Simulation summary

| crystal | space group | case | lab value | theory | remark | result |
|---|---|---|---|---|---|---|
| clinoenstatite (MgSiO3) | P21/c | - | density = 3.28 g/cm³ (monoclinic) | r2SCAN | - | ΔE_hull 0.0 meV atom⁻¹; cohesive energy of the solid 6.05 eV atom⁻¹; calculated density 3.21 g/cm^3 |
| CdSnAsP | I2_12_12_1 | Sn-on-Cd antisite defect, in the growth regime where the defect forms most readily | - | r²SCAN+rVV10 with HSE06 band edges | further charges may be stable | defect formation energy E^f for a mid-gap Fermi level 0.27 eV |
| Au2Sb3Xe2F19 | P-1 | (01-1) facet, terminated by a half layer of F over F, a half layer of F and Sb | - | r²SCAN+rVV10 | - | calculated electronic band gap of the surface 0.98 eV |
| BaLaAgSe2S | Cmcm | N on S's site | - | r²SCAN+rVV10 with HSE06 band edges | - | 300 K emission peak width (FWHM) for capture of a CBM electron by the 0 charge state 0.43 eV |
| SrCu2(SeO3)2Cl2 | P21 | (001) surface, ending in Cu over SeO2Cl | - | r2SCAN | - | outward displacement of the outermost Cu atoms relative to the slab centre -0.57 angstrom |
| Sr2YInS5 | Cmc2_1 | (100) facet, terminated by a half layer of Sr2YInS5 over Sr2YInS5, from the bulk band edges | - | r2SCAN | - | electron affinity 3.06 eV |
| Cu2Ga2Te3S | C2 | substitutional Mg impurity at the Ga site, in the growth regime where the defect forms most readily | - | r²SCAN+rVV10 with HSE06 band edges | - | energy of formation for net charge 0 with the electron chemical potential at the VBM 1.12 eV; energy of formation for net charge -1 with the electron chemical potential at the VBM 1.16 eV |
| hexagonal Ho(OH)3 | - | (11-20) facet, terminated by 2 H over O and O | - | r2SCAN | - | specific surface energy 0.43 J/m² |